Computed values

MgCd3Se2Te2 [Amm2] | DFT-PBEsol | lowest zone-center optical phonon frequency (negative if imaginary) 29.94 1/cm
Hf1 N1 Sc1 Sn1 [P63mc, no. 186] | DFT-PBEsol | lowest zone-center optical phonon frequency (negative if imaginary) 57.60 1/cm | basal-plane resistivity due to electron-phonon scattering at 300 K 14.48 μΩ·cm | phonon-limited resistivity along the c axis at 300 K 31.96 μΩ·cm | electron-phonon mass enhancement parameter λ 0.363 | 300 K electron mean free path 8.619 nm
Al1 Cd4 [Immm, no. 71] | PET-OMAD-S (machine-learned potential) | lowest zone-center optical phonon frequency (negative if imaginary) 43.96 1/cm
3R-NbSe2 [R3m, no. 160], +0.5% (0001) biaxial strain | r²SCAN+D3(BJ) | lowest zone-center optical phonon frequency (negative if imaginary) 133.3 1/cm
As2 Ca1 Sn1 [I-42d, no. 122] | DFT (LDA) | lowest zone-center optical phonon frequency (negative if imaginary) 60.01 1/cm
Au7 Pd1 [Fm-3m, no. 225] | DFT-PBEsol | lowest zone-center optical phonon frequency (negative if imaginary) 61.52 1/cm | electron-phonon mass enhancement parameter λ 0.150 | 300 K electron mean free path 35.14 nm
Be1 Cd4 Mg1 Se2 Te4 [C2, no. 5], uniaxially strained by -1% along [010] | DFT (r2SCAN) | lowest zone-center optical phonon frequency (negative if imaginary) 35.31 1/cm | orientationally averaged electronic relative permittivity εr,∞ 6.751 | isotropically averaged refractive index n(λ → ∞) 2.598
SrPtZn [P63/mmc] | HSE12 | lowest zone-center optical phonon frequency (negative if imaginary) 53.89 1/cm
fluorite-type FeSi2, +1% (111) biaxial strain | DFT (r2SCAN) | lowest zone-center optical phonon frequency (negative if imaginary) 300.3 1/cm
Ag1 Li1 Na1 Sb1 [P63mc, no. 186], +1% (0001) biaxial strain | AM05 | lowest zone-center optical phonon frequency (negative if imaginary) 30.89 1/cm
B1 Cu2 Ga1 S4 [I-4, no. 82] | DFT (r2SCAN) | lowest zone-center optical phonon frequency (negative if imaginary) 89.07 1/cm | average lattice thermal conductivity at 300 K 7.012 W/(m·K) | κ_lat ⊥ c at 300 K 6.755 W/(m·K) | κL along the c axis at 300 K 7.527 W/(m·K) | mean κ_lat of the monoisotopic crystal at T = 300 K 7.090 W/(m·K)
BaIrRhO6 [P312], -1% uniaxial strain along [0001] | SevenNet-0 (machine-learned potential) | lowest zone-center optical phonon frequency (negative if imaginary) 83.19 1/cm
LiZrPdAl [F-43m] | DFT-PBEsol | lowest zone-center optical phonon frequency (negative if imaginary) 186.9 1/cm | extraordinary minus ordinary refractive index 0.000
B1 Mg3 N3 [P4/mmm, no. 123], uniaxially strained by -1.2% along [110] | DFT-PBEsol | lowest zone-center optical phonon frequency (negative if imaginary) 142.1 1/cm | average lattice thermal conductivity at 300 K 16.20 W/(m·K) | κ_lat ⊥ c at 300 K 18.76 W/(m·K) | κL along the c axis at 300 K 11.08 W/(m·K) | mean κ_lat of the monoisotopic crystal at T = 300 K 16.65 W/(m·K)
Al4 As3 B2 Sb3 [P3m1, no. 156] | DFT (r2SCAN) | lowest zone-center optical phonon frequency (negative if imaginary) 36.51 1/cm
Cl5 Cu1 Fr2 [P4/mmm, no. 123] | DFT-PBEsol | lowest zone-center optical phonon frequency (negative if imaginary) 39.67 1/cm